## Cs2Na2IrO4 (C2/m)
r2SCAN meta-GGA results
net magnetization: 0.00 Bohr magnetons per atom

## MnAu6In2 (P42/mnm)
r2SCAN meta-GGA results
net magnetization: 0.00 Bohr magnetons per atom

## C9H10HoNO9 (P-1)
r²SCAN+rVV10 results
elastic stiffness C24: -0.8 GPa
elastic stiffness C25: 3.1 GPa
elastic stiffness C26: 2.3 GPa
elastic stiffness C34: -4.2 GPa
elastic stiffness C35: 19.2 GPa
elastic stiffness C36: -1.8 GPa

## AgPaV2O8 (P-3m1)
r²SCAN shifted to the HSE06 gap results
optical absorption edge at 1 μm⁻¹ (direct transitions only): 4.08 eV
calculated absorption edge offset above Eg: 0.04 eV
optical absorption edge at 10 μm⁻¹ (direct transitions only): 4.26 eV
optical absorption coefficient for vertical transitions at a wavelength of 589 nm: 0.00 per μm
η_max of an ideal 0.5 μm thick solar cell (direct transitions only): 0.0 %

## Mn4Pd5Cu (Pmmm)
r2SCAN meta-GGA results
elastic stiffness C11: 230 GPa
elastic stiffness C12: 131 GPa
elastic stiffness C13: 68.6 GPa
elastic stiffness C22: 202 GPa
elastic stiffness C23: 131 GPa
elastic stiffness C33: 238 GPa

## MgAu2In (Pm)
r2SCAN meta-GGA results
N_5d(EF) of Au in states/(eV·Au atom): 0.065
N_5s(EF) of In in states/(eV·In atom): 0.14
N_5p(EF) of In in states/(eV·In atom): 0.38

## NiCoSe4 (P2/m)
r²SCAN+rVV10 results
absorption cross section per unit volume of a small sphere in water from 400 to 700 nm: 16 μm²/μm³
absorption cross section per unit volume of a small sphere in water from 700 to 1350 nm: 5.0 μm²/μm³

## Cu2FeScO4 (P-3m1)
r²SCAN+U results
ΔE to next VB (same spin): 0.00 eV